{"compound": "third activated complex of the reaction in which HF splits the silicon–tin bond of Si(OH)3-SnH3 (a cluster mimicking SiGeSn) in aqueous solution", "system": "3 further explicit waters, etchant at 1 mol/L, associative path; at this point: H transfer", "method": "B3LYP-D4/C-PCM", "Si–Sn distance to the leaving group [Å]": 4.432, "modulus of the imaginary frequency ωi [1/cm]": 1309}
{"compound": "1st intermediate of aq. Si-Sn cleavage by HF (SiH3-SnH3, cluster model for SiGeSn)", "system": "3 further explicit waters, etchant at 1 mol/L, associative path; at this point: adduct", "method": "B3LYP-D4/C-PCM", "Si–Sn distance to the leaving group [Å]": 2.811, "silicon–fluorine distance in the new bond [Å]": 1.821, "angle between the newly bound group and the leaving group at the reaction center [deg]": 180}
{"compound": "third transition state for cleavage of the Si–Sn bond in the SiGeSn cluster model Si(OH)3-SnH3 by OH⁻ in aqueous solution", "system": "3 further explicit waters, etchant at 1 mol/L, associative path; at this point: H transfer", "method": "B3LYP-D4/C-PCM", "Si–Sn distance to the leaving group [Å]": 4.232, "modulus of the imaginary frequency ωi [1/cm]": 1095}
{"compound": "solute SiH2(OH)-SnH3 in liquid H2O", "system": "initial state, bond at the dash not yet attacked", "method": "B3LYP-D4/C-PCM", "Si–Sn distance to the leaving group [Å]": 2.585}
{"compound": "second transition state for Si–Sn bond cleavage by aqueous F⁻ in the SiGeSn cluster model SiF3-SnH3", "system": "3 further explicit waters, etchant at 1 mol/L, associative path; at this point: Si-O forms", "method": "B3LYP-D4/C-PCM", "Si–Sn distance to the leaving group [Å]": 2.597, "modulus of the imaginary frequency ωi [1/cm]": 68, "Si-O distance (forming bond) [Å]": 2.783, "forming bond–leaving group bond angle [deg]": 79}
{"compound": "first saddle point along the Si–Sn bond-breaking path for SiH2(OH)-SnH3 (SiGeSn cluster model) + F⁻ in water", "system": "3 further explicit waters, etchant at 1 mol/L, direct path with no adduct; at this point: Si-F forms and Si-Sn breaks", "method": "B3LYP-D4/C-PCM", "Si–Sn distance to the leaving group [Å]": 2.620, "modulus of the imaginary frequency ωi [1/cm]": 132, "Si-F distance (forming bond) [Å]": 2.358, "forming bond–leaving group bond angle [deg]": 178}
{"compound": "first transition state in the aqueous oxidation of the Si-Sn bond of SiF3-SnH3 (a cluster model of SiGeSn) by peracetic acid", "system": "3 further explicit waters, etchant at 1 mol/L, multistep oxidation; at this point: Si-O forms and 2 H transfers", "method": "B3LYP-D4/C-PCM", "Si–Sn distance to the leaving group [Å]": 2.587, "modulus of the imaginary frequency ωi [1/cm]": 156, "Si-O distance (forming bond) [Å]": 2.119, "forming bond–leaving group bond angle [deg]": 84}
{"compound": "the second transition state in the aqueous oxidation of the Si-Sn bond of Si(OH)3-SnH3 (a cluster model of SiGeSn) by H2O2", "system": "3 further explicit waters, etchant at 1 mol/L, multistep oxidation; at this point: Si-Sn breaks and H transfer", "method": "B3LYP-D4/C-PCM", "Si–Sn distance to the leaving group [Å]": 2.834, "modulus of the imaginary frequency ωi [1/cm]": 457}
{"compound": "intermediate in the aqueous oxidation of the Si-Sn bond of SiF3-SnH3 (a cluster model of SiGeSn) by H2O2", "system": "3 further explicit waters, etchant at 1 mol/L, multistep oxidation; at this point: adduct", "method": "B3LYP-D4/C-PCM", "Si–Sn distance to the leaving group [Å]": 2.608, "silicon–oxygen distance in the new bond [Å]": 1.797, "angle between the newly bound group and the leaving group at the reaction center [deg]": 85}
{"compound": "the second intermediate in the aqueous cleavage of the Si-Sn bond of SiH3-SnH3 (a cluster model of SiGeSn) by F⁻", "system": "3 further explicit waters, etchant at 1 mol/L, associative path; at this point: with the bond broken and a new group on the center", "method": "B3LYP-D4/C-PCM", "Si–Sn distance to the leaving group [Å]": 3.677, "silicon–fluorine distance in the new bond [Å]": 1.713, "angle between the newly bound group and the leaving group at the reaction center [deg]": 174}
{"compound": "SiH3-SnH3 (SiGeSn cluster model) + H2O at TS1 of aqueous Si-Sn bond cleavage", "system": "3 further explicit waters, in pure water, direct path with no adduct; at this point: Si-O forms, Si-Sn breaks and H transfer", "method": "B3LYP-D4/C-PCM", "Si–Sn distance to the leaving group [Å]": 3.405, "modulus of the imaginary frequency ωi [1/cm]": 490, "Si-O distance (forming bond) [Å]": 1.738, "forming bond–leaving group bond angle [deg]": 178}